First-principles data

We ran band alignment in G0W0 (on r²SCAN's bands) on the GaAsO4 (110) surface (space group Pnma) (remark: about 1.0 eV more on a face of like energy) and found that its ionization energy (G0W0) is 9.68 eV and its electron affinity χ of the lowest-energy surface from G_0W_0 is 4.14 eV.
When the ordered SrSmGa0.75Al0.25O4 (110) surface (space group Cm) is calculated with band alignment in G0W0 (on r²SCAN's bands) (remark: about 0.8 eV less on a face of like energy; 4f levels left out), the ionization energy (G0W0) is 7.69 eV, the G0W0 electron affinity is 1.43 eV, the E_v(CdTe) − E_v (G0W0, lowest-energy facet) is 1.40 eV and the limiting energy barrier from CdTe calculated with one-shot GW is 1.40 eV.
We ran band alignment in G0W0 (on r²SCAN's bands) on the La3ZnGaS7 (10-10) surface (space group P63) (against: water) and found that its ionization energy (G0W0) is 6.42 eV, its G0W0 electron affinity is 2.82 eV, its G₀W₀ band-edge margin for HER at pH 7 is 1.20 eV, its OER overpotential χ(O₂) supplied by the G₀W₀ valence band edge at pH 7 is 1.16 eV and its limiting driving force for water splitting at pH 7 on the most stable surface (G0W0) is 1.16 eV.
When the Tm7P3S6 (2-1-12) surface (space group P-31m) (against: TiO2) is calculated with band alignment in G0W0 (on r²SCAN's bands) (remark: 4f levels left out), the ionization energy (G0W0) is 5.49 eV, the G0W0 electron affinity is 4.10 eV, the one-shot GW hole barrier ΔE_v from TiO2 (rutile) is -2.67 eV and the lower of the G0W0 electron and hole injection barriers from rutile TiO2 is -2.67 eV.
When the BaTiN2 (010) surface (space group Pbca) is calculated with band alignment in G0W0 (on r²SCAN's bands), the ionization energy (G0W0) is 2.53 eV and the G0W0 electron affinity is -0.24 eV.
When the InNbMoO7 (001) surface (space group P21/m) is calculated with band alignment in G0W0 (on r²SCAN's bands), the ionization energy (G0W0) is 10.00 eV and the electron affinity χ of the lowest-energy surface from G_0W_0 is 6.94 eV.
When the GeAs2O7 (100) surface (space group P21/c) is calculated with band alignment in G0W0 (on r²SCAN's bands), the ionization energy (G0W0) is 10.38 eV and the electron affinity χ of the lowest-energy surface from G_0W_0 is 4.39 eV.
When the SnGe4O(AsO4)6 (11-20) surface (space group R-3) is calculated with band alignment in G0W0 (on r²SCAN's bands), the ionization energy (G0W0) is 11.32 eV and the electron affinity χ of the lowest-energy surface from G_0W_0 is 5.29 eV.
We ran band alignment in G0W0 (on r²SCAN's bands) on the SrTa2N4 (110) surface (space group Cmcm) (remark: about 0.4 eV less on a face of like energy) and found that its ionization energy (G0W0) is 4.83 eV and its electron affinity χ of the lowest-energy surface from G_0W_0 is 3.81 eV.
When the Ca2Y2HfSi3O13 (010) surface (space group P21/m) is calculated with G0W0 from r²SCAN, with the vacuum from r²SCAN, the ionization energy (G0W0) is 7.86 eV and the G0W0 electron affinity is -0.08 eV.